First-principles data

spinel-type Li2MoO4
functional: r2SCAN+U+rVV10
crystallographic density Dx: 3.94 g/cm^3
formation energy ΔEcp relative to the most competing phases: -46 meV atom⁻¹
lab value: Li2MoO4 (R-3): density = 3.03 g/cm³ (single crystal)

Y5Bi4Se [I4/m, #87]
functional: r2SCAN+rVV10
remark: 100% if the elements aren't told apart
largest {hkl} Wulff area fraction: 66 %

AgCu2TaSe4 [P-42m, #111]
functional: DFT (r2SCAN)
crystallographic density Dx: 6.14 g/cm^3
formation energy ΔEcp relative to the most competing phases: 110 meV atom⁻¹
E_coh per atom: 4.05 eV/atom

UTaC2 [P6_3/mmc, #194]
functional: DFT (r2SCAN)
shear modulus G: 168 GPa
Young's modulus E: 407 GPa

KAsO3 [P-1, #2]
functional: hybrid DFT (HSE06)
calculated direct band gap: 5.34 eV
calculated band gap in the presence of spin-orbit coupling: 5.34 eV

ZrSn (101) [Cmcm, #63]
functional: DFT (r2SCAN)
surface energy per unit area: 0.88 J m-2

SrPbAl4O2(BO3)4 [P-1, #2]
functional: DFT (r2SCAN)
shear modulus G: 31 GPa
Young's modulus E: 78 GPa

Y2Mg7 [R3m], (0001) surface
functional: DFT (r2SCAN)
surface energy per unit area: 0.76 J m-2

PrPaO4 [Pbcm, #57]
functional: DFT (r2SCAN)
volume: 15.0 Å^3/atom

Co2GeO6 (110) [P4_2/mnm, #136]
functional: RPBE
ΔE_Cl (RPBE): 0.67 eV

PdAu6Cd (116) [I4/mmm, #139]
functional: DFT (r2SCAN)
vacuum work function: 4.93 eV

Mg2WN3 [C2/m]
functional: a learned potential, on a structure that the potential relaxed and DFT didn't
volume of the MLFF-optimized structure without DFT optimization: 10.00 Å^3/atom
MLIP formation energy (MLIP-relaxed structure, no DFT relaxation): -0.811 eV/atom
MLIP energy above competing phases (MLIP-relaxed structure, no DFT relaxation): 135 meV atom⁻¹

CaUO4 [R-3m, #166]
functional: hybrid DFT (HSE06)
calculated energy band gap: 3.80 eV

Cs6Rb3Al3H4F14 [Immm]
functional: DFT (r2SCAN)
crystallographic density Dx: 4.23 g/cm^3
formation energy ΔEcp relative to the most competing phases: 7 meV atom⁻¹
E_coh per atom: 4.03 eV/atom

CsInF3 [Fm-3m]
functional: DFT (PBEsol)
crystallographic density Dx: 4.96 g/cm^3
formation energy ΔEcp relative to the most competing phases: 34 meV atom⁻¹

NaNi2Al2SbSi2O12 [P-1, #2]
functional: r2SCAN+U
E_form: -2.50 eV/atom

Ag7RhC32N24 [P1, #1]
functional: hybrid DFT (HSE06)
calculated direct band gap: 3.68 eV

Co2Al5 [P6_3/mmc, #194]
functional: DFT (r2SCAN)
bulk modulus K: 139 GPa

Th3C2Bi2 [R-3m, #166]
functional: r2SCAN+D4
total magnetic moment per atom: 0.00 Bohr magnetons per atom

Ca5Ta4O15 [P321, #150]
functional: DFT (r2SCAN)
volume: 12.5 Å^3/atom

LiAlNb2TeSe3Cl3 [R3, #146]
functional: optB86b-vdW
calculated energy band gap: 0.00 eV

Cu3Be4Al5O16 [P-1, #2]
functional: r2SCAN+U
E_form: -2.53 eV/atom

CoAsP (001) [Pbca, #61], NSP calculation
functional: DFT (r2SCAN)
IP: 5.24 eV

BaReO3 [Pm-3m]
functional: DFT (r2SCAN)
E_form: -2.31 eV/atom